According to DFT (PBEsol), Al2In2Sb3N (#35) (remark: doubtful: the cell and its end members may not have kept one structure) has a formation energy referenced to the P-43m phases of In4Sb3N and Al4Sb3N of -19.11 meV per atom. According to DFT (PBEsol), Ti3MoN2 (Imm2) has a formation energy from the elements of -1.22 eV atom⁻¹. At the DFT (PBE) level, a (110) film of NiAl (about 14 Å thick, with Fe for the outermost Al) shows a calculated energy gap of 0.00 eV. At the DFT (PBE) level, the (010) surface plane of CaLa5 (#12) (3.8 Å film) shows an average nearest-neighbor distance of 3.475 Å, a distance between the top and bottom atomic planes of the slab of 2.788 Å and a separation of the closest pair of atoms of 3.256 Å. At the DFT (PBEsol) level, the (111) surface plane of face-centered cubic Ni (7.9 Å film) shows a vacuum work function of 5.24 eV. When the (111) surface of Ni (Fm-3m) is measured, the work function is 5.22 eV (fcc, single crystal, (111) face, thermionic emission). According to rSCAN, Au3Ag2Cu7 (P-4m2) (remark: doubtful: it includes the strain energy of another functional's geometry) has a formation energy from the elements of 0.01 eV atom⁻¹. At the r²SCAN+rVV10 level, an atomically thin sheet of W2ZrMoSe8 shows a vacuum work function of 5.59 eV. According to DFT (PBEsol), a neutral Ag-on-Au antisite defect (AgAu) in AuAgIn (#216) (24-atom cell, from the pure elements) has a defect formation energy of 0.54 eV. At the DFT (PBEsol) level, the (11-20) surface plane of Zn4SSe2Te (#156) (10.0 Å film) shows an E_vac − E_VBM of 5.37 eV. According to SevenNet-0+D3(BJ) (machine-learned potential), a neutral vacancy on the N sublattice (VN) in Al2NP (#160) (28-atom cell, from the pure elements) has a defect formation energy of 3.95 eV. According to DFT (PBE), S substituting for Te (next to 1 Bi and 2 Sb) in a sheet of BiSbTe3 (1 in 12) has a lattice parameter along the a axis of 4.328 Å, a lattice constant b of 7.533 Å, a vertical height h between the lowest and highest atoms of 7.568 Å, an average bond length at the dopant site (3 nearest neighbors) of 2.755 Å and a relative change in area per atom of -1.431 %. At the PET-OMat-S (machine-learned potential) level, the (010) surface of HgZn3S4 (Cm) (7.9 Å film) shows a surface energy per unit area of 0.26 J/m2. According to DFT (PBEsol), In2GaAl2P2As3 (#6) has a formation energy from the elements of -0.32 eV atom⁻¹. At the r2SCAN meta-GGA level, the (100) surface plane of LaNi2Ge2 (#139) (4.2 Å film) shows an average nearest-neighbor distance of 2.411 Å, a distance between the top and bottom atomic planes of the slab of 2.541 Å and a separation of the closest pair of atoms of 2.351 Å. At the DFT (PBE) level, a neutral Cr vacancy in WMo2CrN4 (P3m1) (32-atom cell) (remark: doubtful) shows a mean density of states in a window of roughly ±0.4 eV centred on EF of 0.451 states/eV per atom. According to rev-vdW-DF2, the (001) surface plane of bcc Nb (6.6 Å film) has a vacuum work function of 3.76 eV. Experimentally, it has a work function of 4.02 eV (bcc, single crystal, (001) face). According to r²SCAN+D4, the (10-10) surface plane of lonsdaleite (C) (10.8 Å film, hydrogen-capped) (remark: doubtful: it includes the strain energy of another functional's geometry) has a surface energy γ relative to the bulk crystal and gas-phase H2 of -0.506 J/m2. At the PET-MAD-S 1.6 (machine-learned potential) level, the (001) surface plane of TaFeP (#62) (3.4 Å film) shows a surface energy per unit area of 2.83 J/m2. At the MACE-MPA-0 (machine-learned potential) level, MgCd3Pb2O8 (#166) shows a formation energy from the elements of -1.33 eV atom⁻¹. According to DFT (PBE), a neutral vacancy on the O sublattice (VO) (site 3 of 3) in PbSn3O8 (#65) (24-atom cell) has a mean outward relaxation of the nearest neighbours around the defect of -0.118 Å and a maximum host-atom displacement of 0.714 Å. According to DFT (PBE), Mn substituting for Cu (MnCu) in stannite Cu2HgSnSe4 (#121) (12.5% Mn) (remark: doubtful: the moment doesn't fit the electron count, so bands are partly filled on this k-mesh) has a total magnetization of the cell of 4.37 Bohr magnetons and a largest local magnetic moment (spin contribution) of 4.014 Bohr magnetons. According to DFT-LDA, a neutral Ga vacancy in InGaAlAs3 (Pmm2) (24-atom cell, from the pure elements) has a defect formation energy of 3.26 eV. According to SevenNet-l3i5 (machine-learned potential), La2OSeS (#31) has a transverse acoustic velocity vT in polycrystalline form of 1.978 km/s and a θD^el of 228.0 K. According to DFT (PBE), the (11-20) surface plane of 2H-BaMnO3 (#194) (8.6 Å film) (remark: not the ground state) has a vacuum work function of 4.53 eV.